Calculated properties

Q: What does optB88-vdW//rev-vdW-DF2 give for the dissociation of adsorbed CF3C(O)CO into adsorbed CC(CF3)O and O on Ir(100) (remark: not checked against measurements)?
A: The ΔrE for separately adsorbed species is 0.06 eV.

Task: estimate the r²SCAN on r²SCAN+rVV10 geometries result for the reaction Si-O + CH3OH → Si-OCH3 + H-O of one molecule with one Si-O bond in a-SiOCN containing 11 at.% H (Si40O40N18C10H14 cell) (mean from a sample of 3 typical bonds) (remark: the same calculation in r2SCAN+rVV10 missed its lab check on reaction energies; the glass is a bond-switching model; at some sites the attacked bond doesn't fully break).
Answer: ΔE_rxn (vs. free molecule + empty glass, negative = favourable) 1.87 eV

Q: What does r²SCAN+rVV10 give for the reaction La-O + HBr → La-Br + H-O of one molecule with one La-O bond in La2Si2O7 in the amorphous state (one La–O bond (2.4 Å, chosen for a low saddle-point energy), La under attack 9-fold coordinated by O, leaving O shared by 1 Si and 2 La at 103° and 134° to the bond) (remark: this method missed its lab check on reaction energies; a learned potential made the glass; other bonds change too; the search is unsure in glasses with a metal; the molecule falls apart with no barrier; the attacked bond doesn't fully break)?
A: The ΔE_rxn (vs. free molecule + empty glass, negative = favourable) is -1.59 eV.

Task: estimate the optB88-vdW//rev-vdW-DF2 result for the reaction Hf(CH3)2Cp2* → Hf(CH2)(CH3)Cp2* + H* on Hf/N-terminated HfN(100) (remark: this method puts whole depositions too far uphill; an adsorbed state has a lower form, perhaps behind a barrier).
Answer: ΔrE for separately adsorbed species -0.55 eV

Q: What does HSE06-D3(BJ)//r²SCAN+rVV10 give for the reaction O-H* + O-Zr(OH)3* → (O)2Zr(OH)2* + H2O (condensation; following O-H* + ZrCl4 → O-ZrCl3* + HCl and then O-ZrCl3* + H2O → O-ZrCl2(OH)* + HCl and then O-ZrCl2(OH)* + H2O → O-ZrCl(OH)2* + HCl and then O-ZrCl(OH)2* + H2O → O-Zr(OH)3* + HCl; the grafted Zr is bonded to one O and one OH of the surface) on SiO2 (amorphous, OH coverage 4.1 nm⁻²) (A_cell = 1.45 nm²) (remark: not checked against measurements; may be largely strain; one patch of a glass that a learned potential made)?
A: The ΔE_rxn (to separated products) is 0.46 eV, the surface reaction energy before desorption of the gaseous product is 0.03 eV and the desorption energy E_des of the gaseous product is 0.43 eV.

Q: What does optB88-vdW//rev-vdW-DF2 give for the transformation of surface-bound Ta(NH3)F5 into surface-bound Ta(NH2)(HF)F4 on the nitrogen-terminated (10-11) face of epsilon-TaN (remark: this method puts whole depositions too far uphill)?
A: The ΔrE for separately adsorbed species is 0.99 eV.

Q: What does optB88-vdW//rev-vdW-DF2 give for RuCl2(CO)2* → RuCl(CO)2* + Cl* on Al/Ru-terminated RuAl(110) (remark: this method puts whole depositions too far uphill)?
A: The ΔrE for separately adsorbed species is -0.08 eV.

Task: estimate the r²SCAN+rVV10//rev-vdW-DF2 result for the reaction RhCp(CO)* → Rh(CO)* + (Cp)* on Rh(100) (remark: this method puts whole depositions too far uphill; a ligand is bound by another atom than usual; an adsorbate's ring lies on the surface, and has nearly left its metal).
Answer: ΔrE for separately adsorbed species -0.25 eV

Task: estimate the RPBE//rev-vdW-DF2 result for dissociation of adsorbed Pt(PF3) into adsorbed Pt and adsorbed PF3 on Si-terminated PtSi(011) (axes b < a < c) precovered with 10.1 Si atoms/nm² (slab cell with a surface area of 1.58 nm²) (remark: this method puts whole depositions too far uphill; the surface itself rearranges).
Answer: ΔrE for separately adsorbed species 0.82 eV

Q: What does RPBE//rev-vdW-DF2 give for the reaction Al(CH2CHCH2)(N(CH3)2)* → Al(CH2CHCH2)* + N(CH3)2* on Al-terminated NiAl(100) (remark: this method puts whole depositions too far uphill)?
A: The ΔrE for separately adsorbed species is 0.03 eV.

Q: What does optB88-vdW//rev-vdW-DF2 give for the dissociation Rh(CH2CHCH2)(CO)* → Rh(CH2CHCH2)* + CO* on the Si-terminated RhSi(011) surface (MnP structure, axis setting b < a < c) precovered with 15.2 Si atoms per nm² (slab cell with a surface area of 1.58 nm²) (remark: this method puts whole depositions too far uphill; the surface itself rearranges)?
A: The ΔrE for separately adsorbed species is -0.20 eV.

Q: What does optB88-vdW//rev-vdW-DF2 give for the reaction SiCH3* + H* → CH4* + Si* on Sc/Si-terminated ScSi(010) (axes c < a < b) (remark: not checked against measurements)?
A: The ΔrE for separately adsorbed species is -0.33 eV.

Q: What does r²SCAN+rVV10//rev-vdW-DF2 give for the reaction SiF4* → SiF3* + F* on Si/Ti-terminated C54-TiSi2(131) (axes a < b < c) (remark: not checked against measurements)?
A: The ΔrE for separately adsorbed species is -1.44 eV.

Q: What does rev-vdW-DF2//r²SCAN+rVV10 give for the etch step (*Si)2(*SiH)Si(OH) + HBr(g) → (*Si)2SiBr(OH) + *SiH2 (HBr breaking the Si-Si dimer bond) on Si(100)-(2×1) with mixed OH/H termination, one OH and one H on every dimer, all OH on a common side of the row (1.18 nm² slab cell) (remark: not checked against measurements; the surface is metastable, as it has a lower form)?
A: The product energy with respect to the separated reactants is -0.93 eV.

Q: What does r²SCAN+rVV10 give for the reaction O-BCl2* + H2O → O-BCl(OH)* + HCl (co-reactant's ligand exchange; following O-H* + BCl3 → O-BCl2* + HCl; the grafted B is bonded to two O of the surface) on hydroxylated monoclinic-phase HfO2(-111) at 2.3 terminal plus 2.3 bridging OH per nm² (A_cell = 1.31 nm²) (remark: not checked against measurements; other bonds change too; the reference surface relaxed to a lower form)?
A: The reaction energy with reactants and products at infinite separation is 0.32 eV, the pre-desorption reaction energy E_rxn (vs. separated reactants) is -0.26 eV and the desorption energy E_des of the gaseous product is 0.59 eV.

Q: What does RPBE//rev-vdW-DF2 give for the step P(CH3)2* → PCH3* + CH3* on the (001) surface of η2-CuAl (b < c < a) with Al/Cu termination (remark: not checked against measurements)?
A: The ΔrE for separately adsorbed species is -0.18 eV.

Task: estimate the RPBE//rev-vdW-DF2 result for the step Si2H6* + Cl* → SiH3SiH2* + HCl* on Si-terminated NbSi2(10-12) at a pre-existing Cl coverage of 9.1 per nm² (slab cell with a surface area of 1.53 nm²) (remark: not checked against measurements; the surface itself rearranges; the layer rearranges into a lower form than its reference; an adsorbed state may be short-lived; it may split as it lands; the layer rearranges into a higher form than its reference, and a lower one may exist; the layer has a lower arrangement that the search missed; the search may have missed a lower arrangement of the layer; may include a further rebuilding of the surface).
Answer: ΔrE for separately adsorbed species 1.55 eV

Task: estimate the HSE06-D3(BJ)//r²SCAN+rVV10 result for the reaction Si2Cl6(g) → SiCl3* + SiCl3* (dissociative adsorption) at the two atoms of one dimer (bare Ge and bare Ge) on H/Ge(001)-(2×1), H-covered everywhere but the reaction site (in-plane supercell area 2.56 nm²) (remark: not checked against measurements; other bonds change too).
Answer: E_rxn (product vs. separated reactants) -2.78 eV

Task: estimate the HSE06-D3(BJ)//r²SCAN+rVV10 result for the etch step (*P)2(*PF)GaF → the surface without it + GaF(g) (GaF leaving; once the site has reacted with 1 F2) on clean GaP(110) slab (1.25 nm² slab cell) (remark: not checked against measurements).
Answer: net reaction energy after product desorption 3.22 eV and desorption energy (E_des) of the gas-phase product 1.21 eV

Task: estimate the optB88-vdW//rev-vdW-DF2 result for the reaction CCHCHCHC* → CHCHC* + CHC* on Al-terminated D023-ZrAl3(110) (remark: not checked against measurements).
Answer: ΔrE for separately adsorbed species 0.36 eV

Task: estimate the RPBE//rev-vdW-DF2 result for the reaction AlH3(N(CH3)3)* → AlH3* + N(CH3)3* on Al/Cu-terminated θ-CuAl2(101) (remark: this method puts whole depositions too far uphill; a bond is so stretched that an adsorbate may be little more than its pieces).
Answer: ΔrE for separately adsorbed species -0.02 eV

Task: estimate the optB88-vdW//rev-vdW-DF2 result for CH3C* → CH3* + C* on a mixed Mo/Si-terminated (110) surface of tetragonal-phase MoSi2 (remark: not checked against measurements).
Answer: ΔrE for separately adsorbed species 0.86 eV

Task: estimate the r²SCAN+rVV10//rev-vdW-DF2 result for HCOOH* dissociation to CHOH* + O* on CH2CHCHCH2/Ru(0001) with 2.0 CH2CHCHCH2 species/nm² (slab cell with a surface area of 1.02 nm²) (remark: not checked against measurements; an adsorbed state may be short-lived).
Answer: ΔrE for separately adsorbed species -0.51 eV

Task: estimate the RPBE//rev-vdW-DF2 result for the reaction CH3C(CH2)OH* → CH3C(CH)OH* + H* on Pt(111) (remark: not checked against measurements).
Answer: ΔrE for separately adsorbed species 0.10 eV